Formula  Symmetry  System  Theory  Volume [Å³/atom]
Pb3SiO  Pm-3m, No. 221  -  PBEsol  23.7
SiGe  Pmma  -  PBEsol  21.3
Ca2PbO3  P-3m1, No. 164  -  HSE06  15.1
Ga2SiSe  I-42d, No. 122  -  LDA  22.8
Mg2Co2Ga3  C2/m, No. 12  +2% biaxial strain in the (001) plane  PET-OMat-S (machine-learned potential)  16.0
Ti3Co5  Cmmm, No. 65  +0.5% uniaxial strain along [001]  MEAM (force field)  12.2
CClF3 (Freon 13)  Cmc2_1, No. 36  at 2 GPa  r2SCAN+D3(BJ)  13.7
CsMg4SbBi2  P4/mmm, No. 123  -  MACE-MPA-0+D3(BJ) (machine-learned potential)  31.8
Fe3N2  I4/mmm  spins alternating (100) planes  MS-B86bl  9.4
NpRh2Ge2  I4/mmm  +4.5% uniaxial strain along [001]  MACE-MPA-0 (machine-learned potential)  18.2
Mn2Co2Pd2GaAl  P-4m2, No. 115  -  HSE03  13.9
CaLaGa4  F-43m, No. 216  -  r2SCAN  21.0
Sc2C (discandium carbide)  P-3m1, No. 164  -0.75% biaxial strain in the (0001) plane  LDA  16.8
IrAl2  Fm-3m  -  CHGNet 0.3.0 (machine-learned potential)  17.3
Sc4MnRu  Pmmn, No. 59  -  PBEsol  18.6
Al4SbSe3  I4/mmm  -  r2SCAN  20.9